{"formula": "clean RuAl(110)", "case": "C atom (bonded to H and 2 C, and to Al of the surface) of intact adsorbed phenol, surface coverage 1.00 nm⁻²", "xc": "r2SCAN ΔSCF on r2SCAN+rVV10 geometries", "remark": "not checked against measurements", "core-level C 1s binding-energy shift (relative to C bonded to H and 2 C in gaseous phenol, a mean over 2 such atoms, after adding the adsorbate-free surface's work function) [eV]": -1.16, "initial-state part of the C 1s shift (relative to C bonded to H and 2 C in gaseous phenol, a mean over 2 such atoms, after adding the adsorbate-free surface's work function) [eV]": 1.68, "final-state (screening) part of the C 1s shift (relative to C bonded to H and 2 C in gaseous phenol, a mean over 2 such atoms, after adding the adsorbate-free surface's work function) [eV]": -2.84}
{"formula": "diamond-cubic Ge", "sg": "Fd-3m", "case": "Al on Ge's site next to Sb on Ge's site, at the measured lattice, charge 0, atom: Al with 3 Ge at 2.43 Å and 1 Sb at 2.63 Å, part of the defect", "xc": "HSE06 ΔSCF on r2SCAN geometries", "remark": "such values missed their lab check, which had only other elements; one k-point can split like atoms by about 0.3 eV", "Al 2p XPS chemical shift vs. Al on the Ge site (q = -1) [eV]": 0.46}
{"formula": "B on Si's site with added H near the interface of pseudomorphic Si0.75Ge0.25 on Si(001)", "case": "3.4 Å deep in Si0.75Ge0.25, measured from interface 1", "xc": "r²SCAN", "remark": "one site in one model; one charge is only metastable; the passivant doesn't stay bonded at the defect; the same calculation in HSE06 missed its lab check", "(0/-2) charge transition level above the VBM of Si0.75Ge0.25 [eV]": 0.76}
{"formula": "free-standing (010) slab of monoclinic (P21/c) HfO2 with 6 cation layers", "case": "substitutional NH on O sites, 2 per side per 26 Å² cell", "xc": "r2SCAN+rVV10", "remark": "not checked against measurements", "tensile surface stress along the 5.09 Å in-plane lattice vector (compression negative) [N/m]": -2.23, "surface stress component perpendicular to the 5.09 Å axis (positive in tension) [N/m]": 1.77, "absolute shear surface stress along the 5.09 Å lattice vector [N/m]": 0.68}
{"formula": "adsorbate-free Ni(111) surface", "case": "ordered monolayer of the carboxylic acid C5H10O2 (R-COOH → RCOO* + ½ H2, R = butyl), 4.81 molecules per square nanometre, with 1 in the computational cell", "xc": "optB88-vdW on rev-vdW-DF2 geometries", "remark": "not checked against measurements; noisy by about 0.05 eV", "WF of the uncoated surface [eV]": 5.38}
{"formula": "amorphous SiO2 with 4.1 OH per nm²", "case": "band of the antisymmetric C-H stretch of CH3 bonded to C (4 modes per cell) at the reacting site before the step O-H* + (O)2Hf(NEtMe)2* → (O)3Hf(NEtMe)* + HNEtMe (earlier: Hf(NEtMe)4 binds at O-H and loses NEtMe as HNEtMe, then the grafted group loses NEtMe as HNEtMe to another O-H), 1.5 nm² cell", "xc": "PBEsol", "remark": "such values missed their lab check in r2SCAN+rVV10; one small patch, and a learned potential made the glass", "harmonic freq. (intensity-weighted avg.) [cm^-1]": 3029}
{"formula": "an extra He atom in amorphous Ti37Al27C36", "case": "in one cell, at the highest saddle of the easiest endless path, with nearby atoms Ti 1.80, Al 2.16, Al 2.36 Å away", "xc": "r²SCAN", "remark": "a learned potential made the glass", "atoms-in-molecules (AIM) net charge on the He atom [e]": -0.16, "approximate V̄_He per atom [Å^3]": 8.9, "maximum host-atom displacement (Al atom) [Å]": 0.61}
{"formula": "reaction Rh(hfac)(CO)2* → Rh(CF3C(O)CC(CF3)O)(CO)2* + H* on Rh(100)", "case": "hfac: hexafluoroacetylacetonate", "xc": "harmonic transition-state theory on rev-vdW-DF2", "remark": "this method missed its lab check on barriers", "log10 of the forward rate constant in s⁻¹ at 200 °C": 2.6, "log10 of the forward rate constant in s⁻¹ at 300 °C": 4.5, "log10 of the forward rate constant in s⁻¹ at 400 °C": 5.8, "log10 kb (s⁻¹ per site, unit coverages) at 300 °C": 5.0, "reactive sticking coefficient at 300 °C (log10)": 0.0}
{"formula": "alpha-Ga2O3", "sg": "R-3c, rhombohedral", "case": "O-site P (P_{O}), q = +5, P relaxed into a vacancy–P_i-like complex, phonon–electron scattering omitted, n_def = 1 × 10^20 cm^-3", "xc": "PBEsol (partly with r2SCAN force constants) + T-matrix and Boltzmann transport", "remark": "the same calculation in r2SCAN missed its lab check on dopants that give free carriers", "avg. phonon-defect scattering rate (ΔM only, f = 1.5 THz) [ns⁻¹]": 0.012, "avg. phonon-defect scattering rate (ΔM only, f = 2 THz) [ns⁻¹]": 0.036, "avg. phonon-defect scattering rate (ΔM only, f = 3 THz) [ns⁻¹]": 0.18, "avg. phonon-defect scattering rate (ΔM only, f = 4 THz) [ns⁻¹]": 0.37, "avg. phonon-defect scattering rate (ΔM only, f = 6 THz) [ns⁻¹]": 0.46, "avg. phonon-defect scattering rate (ΔM only, f = 8 THz) [ns⁻¹]": 12}
{"formula": "gaseous Cr(OAc)3", "case": "name: tris(acetato)chromium", "xc": "ωB97X-D3(BJ)", "zero-point energy correction [eV]": 4.270}
{"formula": "V_Si on the Si-terminated (001) surface of MnP-type PdSi", "case": "unreconstructed surface, lowest-energy termination", "xc": "r2SCAN + transition-state theory with r2SCAN vibrations", "remark": "this method missed its lab check on pure metals' adatoms; its lowest form is 2 × Si vacancy plus Si adatom; a lower path may exist; a lower form of the defect may exist; may depend on the cell's size; may not be converged with the cell's size; this ideal face wouldn't be stable in equilibrium", "log₁₀(D∥ / cm² s⁻¹) of the defect at 300 °C, parallel to [010]": -10.7}
{"formula": "dissociation of adsorbed Si3H8 into adsorbed SiH3SiHSiH3 and adsorbed H on Ni-terminated δ-Ni2Si(100), axes ordered b < a < c, at a CO precoverage of 5.7 nm⁻²", "case": "supercell area of 1.05 nm²", "xc": "harmonic transition-state theory on rev-vdW-DF2", "remark": "this method missed its lab check on clean surfaces' barriers; the layer rearranges into a higher form than its reference, and a lower one may exist; an adsorbate has partly split", "log10 kb (s⁻¹ per site, unit coverages) at 300 °C": 6.0}
{"formula": "CoCl2(10-14) plus one CoCl2 unit", "case": "ligand transfer Cl* + HCOOH → HCOO* + HCl, which hands HCOO to the added Co atom (originally bonded to 4 Cl), 1.49 nm² supercell", "xc": "transition-state theory on r2SCAN+rVV10", "remark": "this method missed its lab check on barriers; a lower path may exist; the products lie above the transition state; the saddle may be that of another motion", "log10 of the rate per vacant site in s⁻¹ for barrier crossing from the gas phase, 1 Torr and 350 °C": 3.6, "log10 of the surface reaction rate constant in s⁻¹ at 150 °C, from the adsorbed state": 0.9, "log10 of the surface reaction rate constant in s⁻¹ at 250 °C, from the adsorbed state": 3.4, "log10 of the surface reaction rate constant in s⁻¹ at 350 °C, from the adsorbed state": 5.1}
{"formula": "near-interfacial V_O center in the SiO2 (amorphous)/β-Ga2O3(010) stack", "case": "0.8 Å into the β-Ga2O3 from interface 1, at a site bonded to 2 Ga + 1 Si", "xc": "HSE06", "remark": "one site in one model; a metastable level; this method missed its lab check", "(+1/0) charge transition level above the VBM of β-Ga2O3 [eV]": 2.86, "transition level below conduction band of β-Ga2O3 (+1/0) [eV]": 1.33, "(+1/0) charge transition level above the VBM of amorphous SiO2 [eV]": 3.39, "conduction band minimum of amorphous SiO2 minus the (+1/0) charge transition level [eV]": 4.08}
{"formula": "amorphous phase of In-Ga-Zn-O with 2:1:2 cation stoichiometry", "case": "Ga atom (neighbours O at 1.81, 1.83 and 1.91 Å; H at 1.52 Å; nearest metal In at 3.01 Å; 1.52 Å from the defect) at an O vacancy with one H 3.5 Å away (charge -1; as H on metal; the missing O was bonded to 1 In, 1 Ga and 1 Zn; the metals nearest to the vacant site are Zn at 1.7 Å, In at 1.9 Å, In at 2.4 Å, Zn at 3.3 Å and In at 3.4 Å)", "xc": "r²SCAN", "remark": "such values missed their lab check; a learned potential made the glass; it may ionize in a larger cell; metals trap two of the electrons, and in HSE06 such forms are almost never as stable as charge +1; the sign means little, as η is near 1", "nuclear quadrupole coupling constant C_Q of ⁷¹Ga [MHz]": 25.0, "electric-field-gradient (EFG) asymmetry η": 0.96}
{"formula": "gas-phase RhCl3 + GeH4 ligand-exchange product complex before dissociation into RhHCl2 and GeH3Cl", "case": "in the singlet electronic state", "xc": "r2SCAN-D4//ωB97X-D3(BJ)", "remark": "not checked against measurements; a ground state's spin is unsure", "H − H(separated reactants) at 298 K [kJ/mol]": -187.5}